First-principles data

linear response in r2SCAN gives CsSi₂ in No. 164 (spin-orbit: if heavy) an electron-phonon coupling constant λ of 0.51.